Simulation summary

compound, case, method, remark, binding energy to the wall (positive if they attract) [eV], size of its energy difference between the two domains [eV]
Ti_Hf at the 180° domain wall on (010) in polar orthorhombic HfO2 (space group Pca2_1), "locally Pbca wall with tetragonal-mode reversal but no polar-layer shift, one q = 0 defect per 53 Å² of wall, located at (0, 0, 0) in the non-polar parent cell", HSE06 on r2SCAN+rVV10 geometries, not checked against measurements, -0.003, 0.000
Hf_Al at the 180° (10-10) domain wall in wurtzite AlN, "inversion domain boundary of zigzag IDB* type, charge state +1, wall area per defect 93 Å²", HSE06 on r2SCAN+rVV10 geometries, "not checked against measurements; uncorrected for its images' field, which can attract the wall", 0.030, 0.000